First-principles data

- monoclinic cesium gold bromide CsAuBr3 (C2/m): r2SCAN+rVV10 bulk modulus 13 GPa
- BiSi2Se6 (P21): r2SCAN+rVV10 formation energy -0.42 eV/atom